Simulation summary

Rb2Pb2AsBi (P3m1, trigonal)
functional: TM
formation energy from the elements: -0.25 eV atom⁻¹